## Mn₂Co₃Al [Cmmm]
rev-vdW-DF2 results
remark: doubtful: it includes the strain energy of another functional's geometry
formation energy: -0.22 eV per atom

## ordered Fe₃Sn₀.₅Ge₀.₅ [P4/mmm]
HSE06 results
formation energy: -0.05 eV per atom

## Ca3Mg2Cu2As4 [P-3m1]
HSE06 results
formation energy: -1.00 eV per atom

## ScBS₃ [C2/m]
r²SCAN results
formation energy: -1.15 eV per atom

## TiZrC [R-3m]
PBEsol results
formation energy: -0.66 eV per atom

## BeZn₃STe₃ [R3m]
PET-OMat-S (machine-learned potential) results
formation energy: -0.50 eV per atom

## NaLi₂ScP₂ [P-3m1]
mBEEF results
formation energy: -0.99 eV per atom

## ordered AlP₀.₂₅As₀.₅Sb₀.₂₅ [P-4m2]
PET-OMAD-S (machine-learned potential) results
formation energy: -0.36 eV per atom

## ZnRh₂Pt [I4/mmm]
HSE06 results
remark: doubtful: it includes the strain energy of another functional's geometry
formation energy: -0.29 eV per atom

## PtAl₆Si₂ [P-62m]
rVV10 results
formation energy: -0.20 eV per atom

## K₂CaCdSb₂ [P-4m2]
r²SCAN results
formation energy: -0.80 eV per atom

## ordered Ga₀.₅Al₁.₅BP₃ [P3m1]
r²SCAN+D3(BJ) results
formation energy: -0.39 eV per atom

## Ti₆WO₁₂ [R-3]
PBEsol results
formation energy: -2.79 eV per atom

## BaCu₂In [R-3m]
r²SCAN results
formation energy: -0.20 eV per atom

## Cd2HgZnTe4 [Cm]
r²SCAN+D4 results
remark: doubtful: it includes the strain energy of another functional's geometry
formation energy: -0.44 eV per atom

## ordered Mg₀.₂₅Cd₀.₂₅Hg₀.₂₅Zn₀.₂₅S [Pm]
PET-MAD-S 1.6 (machine-learned potential) results
formation energy: -0.93 eV per atom